DFT results

In the lab, TiO2 (P42/mnm) shows a shear modulus of 111.5 GPa (polycrystal, 298 K, density 4250 kg/m3, read from graph) and a Young's modulus of 293 GPa (rutile). rutile TiO₂ was studied in Buckingham (force field), where its Hill-averaged shear modulus GH equals 116.5 GPa, its polycrystalline Young's modulus (Hill) equals 300.3 GPa and its energy relative to the C2/m phase equals -154.3 meV atom⁻¹. Within SevenNet-l3i5 (machine-learned potential), Cs₂SnBr₃I₃ (space group R3m) is found to have a volume of 44.2 Å^3/atom. TlInS₂-III (under biaxial strain of +2% in the (112̄0) plane, other dimensions fixed) was studied in PBEsol, where its average nearest-neighbor distance ⟨dNN⟩ equals 2.784 angstrom, its minimum first-shell coordination distance d_min of In equals 2.647 angstrom and its d_max from In to its first coordination shell equals 2.677 angstrom. CaZnRh4O8 (space group F-43m) was studied in MACE-MPA-0 (machine-learned potential), where its volume equals 12.3 Å^3/atom. Within RPBE, Re₂Pb (space group I4/mmm) is found to have a DOS near EF (about ±0.2 eV) of 0.687 states/eV per atom and an average electron speed at the Fermi level of 4.555 10⁵ m/s. Within LDA (VWN), Cd₃ZnO₄ (space group C2/m) (remark: doubtful: it includes the strain energy of another functional's geometry) is found to have a ΔE relative to the C2/m configuration of -0.014 meV atom⁻¹. Pb2HfSnO6 (space group P4/mmm) was studied in LDA (remark: doubtful), where its hole effective mass (harmonic mean over directions) equals 0.473 m_e. Within PET-OMat-S (machine-learned potential), InAlPSb (space group P3m1) ((101̄0) in-plane biaxial strain of +1%) is found to have a volume of 28.3 Å^3/atom.